Computed values

Q: What does hybrid DFT (HSE06) give for the neutral C vacancy (V(C)) in hexagonal Ti₃C₂As in P6₃/mmc, #194 (48-site supercell)?
A: The average DOS within approximately ±0.4 eV of the Fermi level is 0.353 states/eV per atom.

Task: estimate the hybrid DFT (HSE06) result for the (100) surface of SrCa4S5 in C2/m (11.6 Å film).
Answer: theoretical band-gap energy 2.24 eV

Task: estimate the PET-MAD-S 1.6 (machine-learned potential) result for a tetragonal Rh₂Pt₃(110) slab in I4/mmm, #139 (7.7 Å thick).
Answer: surface energy σ 2.25 J/m²

Task: estimate the DFT (r2SCAN) result for a monoclinic Ti₈ZnSb₂(110) slab in C2/m, #12 (7.8 Å thick).
Answer: surface energy σ 1.75 J/m²

Task: estimate the DFT-PBEsol result for monoclinic FeAuSb₄ in P2₁/c, #14.
Answer: lowest q = 0 optical phonon frequency ν_opt (minus sign if imaginary) 60.80 cm-1

Q: What does hybrid DFT (HSE06) give for the (100) surface of Fe2CoPt in I-4m2 (5.4 Å film)?
A: The E_vac − EF is 4.31 eV.

Q: What does SevenNet-l3i5 (machine-learned potential) give for Hf2SiGeO8 in I-4m2?
A: The ΔE_mix vs. I41/amd HfSiO₄ and I41/amd HfGeO₄ is 4.717 meV atom⁻¹.

Task: estimate the optB88-vdW result for monoclinic NbW₃S₃Se₅ in Pm, #6.
Answer: average DOS within approximately ±0.4 eV of the Fermi level 0.263 states/eV per atom

Task: estimate the SOGGA result for a substitutional La impurity at the Ca site (La(Ca)) in rhombohedral CaPdCuZn in R3m, #160 (1 in every 8 substituted) (remark: doubtful: it includes the strain energy of another functional's geometry).
Answer: substitution energy E_sub -0.41 eV

Task: estimate the HISS result for the (100) surface of In2Al3P2As3 in C2 (9.1 Å film).
Answer: theoretical lowest direct band-gap energy E_dir 1.938 eV

Q: What does r2SCAN+D3(BJ)-ATM give for a 2D sheet of monoclinic Hf₃VS₂Se₆ in Cm, #8 (2 ML)?
A: The total magnetic moment per atom is 0.09 μB/atom.

Task: estimate the DFT (LDA) result for Tl3GaS4 in I422 (remark: doubtful: the cell and its end members may not have kept one structure).
Answer: ΔE_mix vs. I4/mcm TlS and I4/mcm GaS 140.1 meV atom⁻¹

Task: estimate the r2SCAN+rVV10 result for hexagonal CoIn₆Bi₂ in P6̄2m, #189.
Answer: average volume per atom 25.0 Å³ per atom

Task: estimate the DFT (r2SCAN) result for a neutral interstitial Li atom (Liᵢ) in trigonal TlGeVCl₆ in P312, #149 (27-site supercell).
Answer: maximum atomic displacement in the host lattice 0.203 Å

Q: What does r2SCAN+SOC give for SrZnGa in P63/mmc (remark: doubtful: it includes the strain energy of another functional's geometry)?
A: The formation enthalpy is -0.41 eV per atom.

Task: estimate the DFT-PBEsol result for the neutral Sc vacancy (V(Sc)) (next to 3 Ga and 4 Si) in orthorhombic Sc₄Ga₃Si in Pmm2, #25 (32-site supercell).
Answer: average DOS within approximately ±0.4 eV of the Fermi level 0.738 states/eV per atom